DFT results

a bilayer of α-In2Se3-type In2S3 (fourfold side up) on α-In2Se3-type In2S3 (fourfold side down) with its upper layer shifted 5/12 of the cell's long diagonal from AbBcA AcBbA stacking, at +2% biaxial strain, sites lettered from the bottom, anions in capitals, AbBcA BaCcB is at 1/3 by r2SCAN+rVV10 (remark: not checked against measurements) → total energy relative to the AbBcA BaCcB stacking 12.92 meV per unit cell, interlayer distance between facing atomic planes 3.008 Å, out-of-plane potential difference (top minus bottom, in vacuum) -4.5 mV
bilayer of α-In2Se3-type In2Te3 (fourfold side up) on α-In2Se3-type In2Te3 (fourfold side down) midway between AbBcA BaCcB and AbBcA CbAaC stacking, stacking notation starts at the bottom, capitals mark anions by optB86b-vdW (remark: not checked against measurements; a layer's own planes slip at some shifts, so it may keep its form only by symmetry; a layer's own planes begin to slip between the stable stackings; sensitive to the choice of valence shells) → total energy relative to the AbBcA BaCcB stacking 33.25 meV per unit cell